Simulation summary

crystal & case & method & remark & apparent barrier (transition state vs. separated reactants) [eV] & activation barrier from the adsorbed state [eV] & increase in TS energy caused by the inhibitor, relative to the uninhibited surface, each at its best site [eV] & ΔE_rxn (separated reactants → adsorbed products) [eV] \\
\hline
amorphous WO3 with 4.1 × 10¹⁴ OH/cm² (model of W native oxide) & reaction MoCl5 → MoCl4* + Cl* at a full inhibitor layer of 3-hexyne (bound by hexyne + H* → C6H11*; 2.7 per nm²), less one molecule per cell,, slab cell with a surface area of 1.46 nm² & optB88-vdW//r2SCAN+rVV10 & not checked against measurements; one patch of a glass that a learned potential made & -0.19 & 0.86 & 0.63 & -1.17 \\